First-principles data

MnNbO$_4$ [Pm]; r2SCAN+U; splitting between the top valence band and the next same-spin band: 0.65 eV
SrAlAmO$_4$ [I4mm]; DFT (r2SCAN); splitting between the top valence band and the next same-spin band: 0.15 eV
PbRhTeO$_6$ [P$\bar{3}$1c]; DFT (r2SCAN); splitting between the top valence band and the next same-spin band: 0.09 eV
cubic perovskite cesium manganese trichloride; r2SCAN+U+rVV10; splitting between the top valence band and the next same-spin band: 0.00 eV
NaCuScCl$_6$ [C2]; DFT (r2SCAN); splitting between the top valence band and the next same-spin band: 0.22 eV
2H-CrS2 [P63/mmc]; r2SCAN+rVV10; splitting between the top valence band and the next same-spin band: 0.00 eV
AgCrSe$_2$ (silver chromium diselenide) [R3m]; DFT (r2SCAN); splitting between the top valence band and the next same-spin band: 0.00 eV
Zn2AlCr3S8 [R-3m]; DFT (r2SCAN); splitting between the top valence band and the next same-spin band: 0.00 eV
Rb$_2$MgMnCl$_6$ [R$\bar{3}$m]; r2SCAN+U+rVV10; splitting between the top valence band and the next same-spin band: 0.07 eV
Fr$_2$PdBr$_5$ [P4/mmm]; r2SCAN+rVV10; splitting between the top valence band and the next same-spin band: 0.93 eV
Rb$_2$KNpS$_4$ [P2/m]; r2SCAN+rVV10; splitting between the top valence band and the next same-spin band: 0.29 eV
GdTeCl [P4/nmm]; r2SCAN+rVV10; splitting between the top valence band and the next same-spin band: 0.00 eV